Simulation summary

## (100) As2CaPd2 surface [I4/mmm, No. 139], 8.6 Å thick
PBEsol results
mean NN distance: 2.572 Å
slab thickness between the outermost nuclei: 6.926 Å
shortest interatomic distance: 2.428 Å

## MnP-type NiSi [Pnma], (001) surface, 8.4 Å film
PBE results
mean NN distance: 2.277 Å
slab thickness between the outermost nuclei: 6.944 Å
shortest interatomic distance: 2.243 Å

## ZrTaCN [R3m], (11-20) surface, 6.4 Å film
PBE results
mean NN distance: 2.111 Å
slab thickness between the outermost nuclei: 4.823 Å
shortest interatomic distance: 2.025 Å

## (0001) Mo3Se3Tl surface [P63/m, No. 176], 11.2 Å thick
PBEsol results
mean NN distance: 2.666 Å
slab thickness between the outermost nuclei: 8.999 Å
shortest interatomic distance: 2.470 Å